Computed values

[HSE06+D3] HgGaSbTe (R3m): computed Eg = 0.43 eV
[r2SCAN] Sc₂ZrAg₂Cd (P4/mmm): B0 = 89 GPa
[r2SCAN] (1 1 6)-oriented ScPd₇Si₂ surface (I4/mmm): surface energy γ = 1.52 J m-2
[r2SCAN+rVV10] Er₂Mo₂C₃ (C2/m): G = 114 GPa, modulus of elasticity = 282 GPa
[r2SCAN] GdPt₃ (Pm3̄m): magnetization M = 0.00 μB per atom
[harmonic phonons (r2SCAN+U, with PBEsol+U's Born charges)] CdNi₂TeO₆ (R3): r2SCAN+U frequency of the lowest zone-center optical mode (imaginary reported as negative) = 116 1/cm, r2SCAN+U wavenumber of the highest optical mode at Γ excluding the non-analytical term = 686 1/cm, minimum phonon frequency over cell-doubling q-points calculated with r2SCAN+U (negative values indicate imaginary modes) = 83 1/cm, frequency of the most unstable phonon mode from r²SCAN+U (negative, or 0 if all modes are stable) = 0 1/cm, maximum phonon frequency (r2SCAN+U) = 697 1/cm, average phonon frequency (r2SCAN+U) = 356 1/cm
[r2SCAN] Bi8V7MoO32 (C2): B0 = 91 GPa
[a search for surface states (r2SCAN+rVV10)] Ag₂HgSiTe₄ (I4̄2m) (remark: may differ on a face or cut of like energy; a narrow gap among heavy atoms, without spin-orbit coupling): computed extent of unoccupied surface states into the band gap = 0.00 eV, computed extent of occupied surface states into the band gap = 0.00 eV, computed combined extension of occupied and unoccupied surface states into the gap = 0.00 eV
[r2SCAN+U] Ca3Mo2O7 (Cc): Gibbs free energy of OH adsorption = -0.87 eV, overpotential for water oxidation to O₂ = 1.89 V, ΔG(OH* → O*) = -0.05 eV
[r2SCAN] (3 1 0)-oriented EuAu₂Hg surface (Cmcm): surface energy γ = 0.61 J m-2
[r2SCAN] Sr₂CaAlO₄F (Ima2): electronic part of the relative permittivity at the r²SCAN level = 3.21
[r2SCAN+rVV10] Ag2Ga2Te3Se (C2), neutral Ag vacancy: net moment change per monovacancy (ΔM_vac) = 0.00 Bohr magnetons
[r2SCAN+rVV10] Na2Sn2Se3 (I213): calculated density = 4.68 g/cm^3, E_compound − E_competing phases = 40 meV/atom, cohesion energy = 3.25 eV per atom
[r2SCAN] Co₆AlSi (P4/mmm), dilute solid solution of antimony: solution energy of Sb = 0.76 eV, solution enthalpy ΔH_sol of Sb at the solid solubility limit = 0.95 eV, relaxation volume of the Sb solute = 6.9 Å^3
[r2SCAN] Li₃Ga₇ (R3̄m): magnetization M = 0.00 μB per atom
[r2SCAN] delta-Ni2Al3 (P-3m1), (11-20) surface, no spin: surface energy γ = 1.88 J m-2
[r2SCAN] (1 0 1)-oriented HfNiSi surface (Pnma), ISPIN = 1: electron work function = 3.79 eV
[r2SCAN] ZrWMo (Imma): calculated density = 11.19 g/cm^3, E_compound − E_competing phases = 4 meV/atom, cohesion energy = 6.55 eV per atom, electronic density of states at the Fermi level N(EF) = 0.46 per eV per atom
[r2SCAN] Ba₇In₃O₂ (Cmmm): G = 17 GPa, modulus of elasticity = 45 GPa
[r2SCAN] Nb₄AlGeC₂ (P6̄m2): calculated density = 7.11 g/cm^3, E_compound − E_competing phases = 46 meV/atom, cohesion energy = 6.64 eV per atom, electronic density of states at the Fermi level N(EF) = 0.30 per eV per atom
[r2SCAN] In2MoO6 (P42/mnm): calculated density = 6.32 g/cm^3, cohesion energy = 4.93 eV per atom
[r2SCAN] Cd₂Ir₂O₇ pyrochlore (remark: the magnetic order is undecided): largest local moment = 0.45 Bohr magnetons, magnetization = 0.08 T, magnitude of the spin polarisation of the Fermi-level density of states = 31 %, magnetic energy difference ΔE = E_other − EFM (lowest-energy other order) = -4 meV per magnetic atom
[the study of doping limits (r2SCAN, against HSE06's band edges)] RbLiCdO2 (C2/m): n-type Fermi-level pinning position below the conduction band edge = 0.193 eV, p-type dopability limit above the valence band edge = 0.60 eV
[r2SCAN+rVV10] (1 0 1̄)-oriented Ba₂SiTe₄ surface (P2₁/m): surface energy γ = 0.30 J m-2
[r2SCAN] Cu₁₅AgGa₄ (P4/mmm): V/N = 12.3 A^3/atom
[r2SCAN] Ti₃C₂Bi (P6₃/mmc): B0 = 144 GPa
[HSE06] PaOBr3 (C2/m): computed min. direct gap = 3.13 eV
[r2SCAN] LiMg₅In₄ (P1̄): calculated density = 4.42 g/cm^3, E_compound − E_competing phases = 23 meV/atom, cohesion energy = 2.13 eV per atom, electronic density of states at the Fermi level N(EF) = 0.36 per eV per atom
[r2SCAN+rVV10] AgCuHgGeTe₄ (I4̄): G = 17 GPa, modulus of elasticity = 47 GPa
[r2SCAN] (3 3 1)-oriented MgRh₂Sb surface (Fm3̄m): surface energy γ = 0.94 J m-2
[r2SCAN] Sc3As2S (P-3m1): B0 = 94 GPa
[r2SCAN] CaNiSi2 (Cmcm): V/N = 16.7 A^3/atom